First-principles data

NbTi2CN2 (Amm2), -1% equibiaxial strain in (100) by r2SCAN meta-GGA => unit-cell parameter a 4.349 angstrom, unit cell dimension b 4.286 angstrom, cell parameter along the c axis 12.85 angstrom, density ρ 6.340 g/cc, average distance from each atom to its closest neighbor 2.114 angstrom, shortest C–neighbor distance in the first coordination shell 2.106 angstrom
Sr6N2BiAs (Fm-3m), lattice fixed to that of Sr6N2BiSb by r2SCAN meta-GGA => compression modulus 44 GPa
VAlC2 (P3m1) by PET-OMat-S (machine-learned potential) => C44 69.68 GPa
Bi2Se3, sheet by DFT (PBE) => ionization potential 5.98 eV
MgGe2ZrO5 (P3m1), +1.5% biaxial strain in (0001), no Poisson relaxation by DFT-LDA => hole eff. mass (directional harmonic avg.) 3.806 m_0
CoAg (P3m1), -1.5% biaxial strain in the (0001) plane by optB88-vdW => electronic density of states near the Fermi level (within about 0.2 eV) 0.594 states/eV per atom, ⟨vF⟩ 4.705 10⁵ m/s, spin polarization near the Fermi level -49.38 %, largest local magnetic moment (spin contribution) 1.657 Bohr magnetons
SnC (P6_3mc), +3% biaxial strain in (0001), no Poisson relaxation by DFT-LDA => hole eff. mass (directional harmonic avg.) 0.169 m_0
Al4Se3S (P3m1), +1.6% biaxial strain in the (0001) plane by LAK => calculated minimum direct band gap 2.830 eV